Compound	Theory	Remark	Energy barrier for passing through the monolayer from its lowest-energy site [eV]
single Sr atom on freestanding monolayer 1H-MoSe$_{2}$ with a V_Mo defect	RPBE on r²SCAN+rVV10 geometries	not checked against measurements; leaving the opening costs more	1.41